DFT results

When monoclinic beryllium gallium aluminum oxide Be2Ga2Al4O11 (C2/c, No. 15) is calculated with TASK, the theoretical band-gap energy is 6.7 eV.

When rhombohedral ordered Mg0.5Hg0.5O (R-3m, No. 166) is calculated with HSEsol, the theoretical band-gap energy is 3.1 eV.

We ran r²SCAN+U+rVV10 on Ni(BF4)F (Pnma) and found that its theoretical band-gap energy is 4.3 eV.

When monoclinic As28Sr24Te27 (Pm, No. 6) is calculated with HSE06, the theoretical band-gap energy is 0.8 eV.

We ran HSE06 on tetragonal AgCuGeS4Zn (I-4, No. 82) and found that its theoretical band-gap energy is 2.1 eV.

We ran HSEsol on BaZnOTe (P63mc) and found that its theoretical band-gap energy is 3.0 eV.

When CsMg5H11 (P21) is calculated with HSE06, the theoretical band-gap energy is 3.9 eV.

We ran HSE06 on tetragonal strontium bismuth oxide Sr4Bi2O (I4mm, No. 107) and found that its theoretical band-gap energy is 1.4 eV.

When trigonal holmium copper zinc oxide HoCuZn2O4 (P-3m1, No. 164) is calculated with HSE06 (remark: 4f levels left out), the theoretical band-gap energy is 2.8 eV.

When cristobalite-like GeSe2 (I-42d, No. 122) is calculated with DD-RSH-CAM with spin-orbit coupling, the theoretical band-gap energy is 2.7 eV. In experiments on GeSe2 (amorphous), the optical gap is 2.18 eV (298 K, Tauc gap).

When hexagonal Ni-Ir compound NiIr3 (P63/mmc, No. 194) is calculated with r2SCAN, the theoretical band-gap energy is 0.0 eV.

When orthorhombic BiClO3Te (Pnma, No. 62) is calculated with HSE06, the theoretical band-gap energy is 4.7 eV.

We ran HSE06 on Te2O5 (P21) and found that its theoretical band-gap energy is 3.2 eV.

We ran DD-r²SCANH with spin-orbit coupling on tetragonal cesium copper gallium phosphide Cs2CuGaP2 (P42/m, No. 84) and found that its theoretical band-gap energy is 2.0 eV.

When orthorhombic dysprosium palladium antimonide DyPdSb (Pnma, No. 62) is calculated with HSE06 (remark: 4f levels left out), the theoretical band-gap energy is 0.0 eV.

When La2ZnO4 (I4/mmm) is calculated with HSE06, the theoretical band-gap energy is 1.9 eV.

We ran r2SCAN on monoclinic Al3Be2Cu2LiMg2S10 (P21, No. 4) and found that its theoretical band-gap energy is 3.2 eV.

We ran HSE06 on TaO2I (Cmcm) and found that its theoretical band-gap energy is 1.5 eV.

When Zr2NbSi2 (P4/mbm) is calculated with r2SCAN, the theoretical band-gap energy is 0.0 eV.

We ran HSE06 on SrCaAlTaO6 (I-4) and found that its theoretical band-gap energy is 5.5 eV.

When monoclinic calcium iridium tantalum oxide Ca2IrTaO6 (P21/c, No. 14) is calculated with PBEsol, the theoretical band-gap energy is 1.3 eV.

When triclinic cesium yttrium indium selenide CsY3In2Se6 (P-1, No. 2) is calculated with r²SCAN+rVV10, the theoretical band-gap energy is 1.8 eV.

We ran r2SCAN on B2TeO6 (R-3) and found that its theoretical band-gap energy is 4.0 eV.

We ran HSE06 on La2MgPtO6 (P21/c) and found that its theoretical band-gap energy is 3.9 eV.